Computed values

Formula  Symmetry  System  Method  Remark  Result
α-quartz germanium dioxide  P3₁21  Pdᵢ migration, path: the lowest for long-range travel along one line, charge 0  r²SCAN  a rival form or path lies close; not checked against measurements  lowest principal value of the saddle's elastic dipole less the ground state's orientation average (positive if it expands the crystal) -5.0 eV; middle principal value of the saddle's elastic dipole less the ground state's orientation average (positive if it expands the crystal) 2.2 eV; highest principal value of the saddle's elastic dipole less the ground state's orientation average (positive if it expands the crystal) 3.2 eV
a-InGaZnO (In:Ga:Zn = 2:3:1)  -  In atom (bonded to 5 O and 1 H; to 5 O without the defect; 1.93 Å from the defect) at an O vacancy holding one H (charge +1; as H on metal; the missing O was bonded to 1 In and 2 Ga; nearest metals Ga at 1.8 Å, In at 1.9 Å, Ga at 2.8 Å, Ga at 3.3 Å and Ga at 3.4 Å)  r²SCAN  not checked against measurements; a learned potential made the glass; without the cell's charged background, about 0.2 eV higher per unit of positive charge; with the core hole its sign may differ  initial-state In 1s binding-energy shift (relative to its element's mean in the defect-free film) 0.41 eV; initial-state In 1s binding-energy shift (relative to the same atom without the defect) 0.49 eV
amorphous In-Zn oxide (In:Zn = 5:1)  -  In atom (bonded to 5 O; 3.67 Å from the defect) at an O vacancy (charge +2; the missing O was bonded to 1 In and 2 Zn; nearest metals Zn at 2.0 Å, Zn at 2.1 Å, In at 2.3 Å, Zn at 3.2 Å and In at 3.6 Å)  HSE06 on r2SCAN geometries  such values missed their lab check, which had only other elements; a learned potential made the glass  quadrupole coupling C_Q of ¹¹⁵In 389 MHz
amorphous Ga-Zn oxide (Ga:Zn = 1:1)  -  O atom (bonded to 2 Ga and 1 Zn; 3.13 Å from the defect) at an O vacancy holding one H (charge -1; as H on metal; the missing O was bonded to 2 Ga and 1 Zn; nearest metals Zn at 1.7 Å, Ga at 1.7 Å, Ga at 2.1 Å, Zn at 3.4 Å and Ga at 3.5 Å)  HSE06 on r2SCAN geometries  such values missed their lab check; a learned potential made the glass; metals trap two of the electrons  quadrupole coupling C_Q of ¹⁷O 5.67 MHz
Hf segregated to the coincidence interface between Ru(0001) and O-terminated alpha-quartz SiO₂(0001)  -  substitutional at the most loosely packed Ru site, 0.82 nm² per solute, 13:4 supercell matching, rotation 13.9°, in-plane strain in SiO₂ of -0.9% and -0.9%  r²SCAN  not checked against measurements; an idealized interface, with no sites tried inside the SiO2; the solute relaxes over 1 Å off that site  segregation energy from a substitutional site in bulk Ru (negative if bound) -3.96 eV
free-standing (110)-cut membrane of rutile-structured GeO₂ (P42/mnm) comprising 6 cationic layers  -  2×1 lateral cell (36 Å²), no adsorbates, 1 substitutional Si at Ge sites, dopants in cation layer 1 from the surface  r2SCAN on r2SCAN+rVV10 geometries  not checked against measurements  solution energy (taking up α-cristobalite and giving off rutile GeO2) 0.814 eV per Si; change on doping in the vacuum-level step (face near the dopants minus far face) 0.12 eV
Cu  Fm-3m  randomly placed Rh atoms on Cu sites, 12.0 per 100 lattice sites  PBEsol  -  density 9.75 g/cm³; volume change from the perfect crystal with as many sites (uncertain by 0.5 points or more) 3.2 %
a-GaZnO (Ga:Zn = 1:5)  -  O atom (of a hydroxyl; neighbours Zn at 1.94 Å (which has 4 O), Zn at 2.08 Å (4 O), Zn at 2.12 Å (4 O); H at 0.967 Å; 0.97 Å from the defect) at interstitial H (charge +1; as a hydroxyl; nearest metals Zn at 2.4 Å, Zn at 2.6 Å, Zn at 2.6 Å, Zn at 2.6 Å and Zn at 2.7 Å)  r2SCAN with half a core hole  such values missed their lab check; a learned potential made the glass  shift of the onset of the O K-edge absorption (relative to the same atom without the defect) 2.11 eV; shift of the centroid of the O K-edge absorption (relative to the same atom without the defect) 1.27 eV
outward transport of fluorine atoms at the IrSi (011) facet terminated by silicon  -  cell axes b < a < c, 1.3 F per nm², starting at the favoured site 2.15–4.3 Å deep and ending at the favoured site ≤ 2.15 Å deep  RPBE on rescaled rev-vdW-DF2 geometries  not checked against measurements; a whole plane shifted sideways, so it may depend on the slab's size  overall barrier (without zero-point energy) 0.42 eV
bilayer of GaSe-type Ga2SSe (Se-Ga-Ga-S from the bottom) on PtSe2 midway between AbC AccA and AbC BaaB stacking  -  anion positions in capital letters, lowest plane first, strained to remove the lattice mismatch  HSE06-D3(BJ) on r2SCAN+rVV10 geometries  not checked against measurements; rough at this method's coarser settings  electrostatic potential step (vacuum above minus below) -106.2 mV
a-As₂Se₃  -  reaction As-As + HF → As-F + H-As of one molecule with one As-As bond, representative 2.52 Å As–As bond, attacked As with 2 Se + 1 As neighbours, leaving As with 2 Se + 1 As at 93° and 106° to the bond  r2SCAN+rVV10  a learned potential made the glass  zero-point correction to the energy of the molecule beside the bond before it reacts (relative to the free gas and the empty glass) 0.04 eV; zero-point correction to the reaction energy (from the free gas and the empty glass) 0.00 eV
SiH₃CH₃_ad → CH₃_ad + SiH₃_ad on Cl-precovered NbSi₂(10-12) (Si-term., 9.1 Cl_ad/nm²)  -  simulation cell of 1.53 nm² in the surface plane  harmonic transition-state theory on optB88-vdW//rev-vdW-DF2  the same calculation in rev-vdW-DF2 missed its lab check on clean surfaces' barriers; the layer has a lower arrangement that the search missed; the surface itself rearranges; the layer rearranges into a lower form than its reference; the search may have missed a lower arrangement of the layer; may include a further rebuilding of the surface; only an estimate, as no saddle converged  log10 of the reaction probability per collision from the gas (300 °C, if the layer doesn't block it) -15.9
a-InGaO (In:Ga = 1:5)  -  O atom (neighbours Ga at 1.77 Å (which has 4 O), Ga at 1.82 Å (3 O); 2.96 Å from the defect) at an O vacancy (charge 0; the missing O was bonded to 3 Ga; nearest metals Ga at 1.5 Å, Ga at 1.5 Å, Ga at 3.4 Å, Ga at 3.7 Å and Ga at 3.7 Å), broadening = 1 eV, energy calibrated to expt. ZnO peak  LAK with a full core hole on r2SCAN geometries  such values missed their lab check; a learned potential made the glass; includes a lasting rearrangement of the glass  onset of the O K-edge absorption (where the cross-section reaches 0.25 Mb) 531.06 eV; centroid of the O K-edge absorption (over 528 to 548 eV) 538.84 eV; peak energy of the O K-edge absorption (1st of 5 peaks) 532.7 eV; peak energy of the O K-edge absorption (2nd of 5 peaks) 534.7 eV; peak energy of the O K-edge absorption (3rd of 5 peaks) 538.0 eV; peak energy of the O K-edge absorption (4th of 5 peaks) 541.4 eV
polar orthorhombic (Pca21) Hf0.5Zr0.5O2 with La on 3.12% of the cation sites and F on 1.56% of the anion sites  -  stress-free, one quasi-random Zr16Hf15LaO63F cell, uniform polarization reversal with the polar and spacer layers swapping roles  LDA  not checked against measurements  energy of the reversed state relative to the start, with the dopants left in place 15.7 meV per formula unit; spontaneous polarization (half the charge switched along c) 54.4 μC/cm²
[CrBr(H₂O)₅]2+ in water  -  quartet state, octahedral geometry  ωB97M-V/SMD//B3LYP-D4 with no outer waters  -  Wiberg bond order from Cr to Br 0.67; lowest Wiberg bond order from Cr to water 0.29; highest Wiberg bond order from Cr to water 0.35
a bilayer of GaSe-type In2SeTe (Se-In-In-Te from the bottom) midway between AbbA BccB and AbbA CaaC stacking  -  sites lettered from the bottom, anions in capitals  rev-vdW-DF2  not checked against measurements  electrostatic potential step (vacuum above minus below) 524.8 mV
the reaction Rh(Me-amd)(CO)2* → Rh(CO)2* + Me-amd* on Rh(111) precovered with 11.4 Al per nm²  -  1.57 nm² cell, Me-amd: N,N'-dimethylacetamidinate  harmonic transition-state theory on r2SCAN+rVV10//rev-vdW-DF2  the same calculation in rev-vdW-DF2 missed its lab check on clean surfaces' barriers; the layer has a lower arrangement that the search missed; the surface itself rearranges; the search may have missed a lower arrangement of the layer; no saddle, as the path falls straight to the products; the slab's lower magnetic state isn't used; may be too fast, as any rise to the separated fragments isn't counted  log10 of the reaction probability per collision from the gas (300 °C) 0.0
the reaction WO2* → WO* + O* on Si-terminated tetragonal WSi2(112) precovered with 16.9 Si per nm²  -  1.24 nm² cell  r2SCAN+rVV10//rev-vdW-DF2  this method puts whole depositions too far uphill; the surface itself rearranges; an adsorbed state may be short-lived; the layer rearranges into a lower form than its reference; the layer has a lower arrangement that the search missed  reaction energy (each species adsorbed separately) -1.14 eV
amorphous In-Zn oxide (In:Zn = 1:3)  -  Zn atom (neighbours O at 1.94 and 1.99 Å; H at 1.59 and 1.74 Å; nearest metal Zn at 2.83 Å; 1.59 Å from the defect) at an O vacancy holding two H (charge 0; as two H on metals; the missing O was bonded to 4 Zn; nearest metals Zn at 1.7 Å, Zn at 2.0 Å, Zn at 2.5 Å, Zn at 3.1 Å and Zn at 3.4 Å)  r²SCAN  such values missed their lab check; a learned potential made the glass; includes a lasting rearrangement of the glass  quadrupole coupling C_Q of ⁶⁷Zn 14.6 MHz; field-gradient asymmetry η 0.68
gas-phase dissociation Zr(OMe)3(OSiMe3)⁻ → Zr(OMe)2(OSiMe3)⁻ + OCH3  -  -  ωB97M-V//ωB97X-D3(BJ)  not checked against measurements; the ion is at best metastable  dissociation energy at 0 K 4.10 eV
interstitial H at the interface between SiO₂ and Si₀.₇₅Ge₀.₂₅(001) strained to the Si lattice  -  0.9 Å from interface 2 in a-SiO₂, bonded to 1 O for q = +1 and to 1 Si for q = -1  TASK  one site in one model; its rebonding leaves an atom further out short of a bond; a lower state of another sort isn't counted; the same calculation in HSE06 missed its lab check  transition level above valence band of Si0.75Ge0.25 (0/-1) 0.47 eV
gas-phase dissociative ionization e⁻ + CuH(vtms) → CuH + SiMe3(vinyl)⁺ + 2 e⁻  -  vtms: vinyltrimethylsilane  CCSD(T)//ωB97X-D3(BJ)  not checked against measurements  thermochemical threshold energy at 0 K 10.72 eV
fluorinated α-Al2O3(0001), with 10.2 F per nm²  -  ligand transfer F* + SiCl4 → Cl* + SiFCl3, which hands Cl to a top Al atom (originally bonded to 2 O and 2 F; already with 1 Cl in place of as many F), 1.37 nm² cell  RPBE//r2SCAN+rVV10  r2SCAN+rVV10 missed its lab check on barriers; a lower path may exist; the starting surface has a lower form  activation barrier (from the adsorbed state) 2.10 eV; transition-state energy (relative to the separated reactants) 2.53 eV; reverse barrier (from the adsorbed products) 1.04 eV
reaction Ru(cymene)(chd)* → Ru(cyclo[CH2CHCHCHCHCH])(cymene)* + H* on Ru(0001) precovered with 7.5 O per nm²  -  1.59 nm² cell, chd: 1,3-cyclohexadiene, cymene: p-cymene  rev-vdW-DF2  -  C-H distance in the transition state (breaking bond) 1.67 Å; magnitude of the transition state's imaginary frequency (rigid slab) 796 cm-1; net Bader charge on the adsorbate in the transition state 0.41 e; zero-point correction to the forward barrier -0.23 eV
a-InGaZnO₄  -  reaction Ga-O + HCl → Ga-Cl + H-O of one molecule with one Ga-O bond, at one 1.91 Å bond picked for a low transition state and for a low product, with the attacked Ga bonded to 5 O, and the leaving O to 3 Ga at angles of 125° and 131° to the bond, in the product  r2SCAN+rVV10  a learned potential made the glass; other bonds change too; the molecule falls apart with no barrier  Bader charge of the attacked Ga 1.89 e; Bader charge of the leaving O -1.30 e; Bader charge of the molecule's Cl -0.70 e; Bader charge of the transferred H 0.62 e
ordered In₀.₅Al₀.₅P  P-4m2  B substitutional on P  r2SCAN with HSE06 band edges  -  transition level above valence band (0/-1) 0.51 eV; transition level below conduction band (0/-1) 1.75 eV; transition level above valence band (-1/-2) 1.11 eV; transition level below conduction band (-1/-2) 1.16 eV
polar orthorhombic (Pca21) ZrO2 with uncompensated vacancies on 3.12% of the O sites  -  (001) film at 0% biaxial strain, Zr32O62 cell, uniform polarization reversal through the tetragonal structure  PBEsol  the same calculation in r2SCAN+rVV10 missed its lab check; real films switch at far lower fields  intrinsic coercive field from the path's steepest slope (forward) 11.3 MV/cm; intrinsic coercive field from the path's steepest slope (backward) 11.3 MV/cm
the reaction Ir(CH2CHCHCH2)(Cp)* + O* → Ir(cyclo[CCHCHCHCH])(CH2CHCHCH2)* + OH* on Ir(100)  -  -  harmonic transition-state theory on r2SCAN+rVV10//rev-vdW-DF2  the same calculation in rev-vdW-DF2 missed its lab check on barriers  log10 of the forward rate constant in s⁻¹ (200 °C, per site at unit coverages) 12.1; log10 of the forward rate constant in s⁻¹ (300 °C, per site at unit coverages) 12.1; log10 of the forward rate constant in s⁻¹ (400 °C, per site at unit coverages) 12.1
rhodium silicide (RhSi)  Pnma  vacancy-assisted Ni migration, Rh-substitutional, in a pair with V_Rh, axes chosen so that c > a > b  optB86b-vdW on r2SCAN geometries  the same calculation in r2SCAN missed its lab check  activation energy of diffusion at a fixed vacancy concentration 2.42 eV
the aqueous cleavage of the Si-H bond of SiH(SiH3)2-H (a cluster model of silicon) by HF  -  2 further explicit waters, etchant at 1 mol/L, an alternative to the lowest path found, direct path with no adduct  LC-ωPBE-D3(BJ)/SMD//B3LYP-D4  this method missed its lab check  Gibbs energy barrier at 25 °C (largest rise from the reactants or any minimum reached first) 135.4 kJ/mol
the reaction SiH2I2* → SiHI2* + H* on Si-terminated NiSi2(111) precovered with 1.7 PF3 per nm²  -  1.15 nm² cell  r2SCAN+rVV10//rev-vdW-DF2  not checked against measurements; an adsorbed state may be short-lived  reaction energy (each species adsorbed separately) -1.22 eV
Ni on P's site in free-standing monolayer phosphorene  -  -  rev-vdW-DF2  such values missed their lab check  transition level above valence band (0/-1) 0.57 eV; transition level below conduction band (0/-1) 0.21 eV; transition level relative to the vacuum level (0/-1) -4.58 eV